DFT results

Compound; Functional; Remark; Bond dissociation energy (BDE) at 0 K [eV]
reaction BCl(NH2)2(g) → BCl(NH2)(g) + NH2(g); PBE0-D3(BJ)//ωB97X-D3(BJ); not checked against measurements; 5.36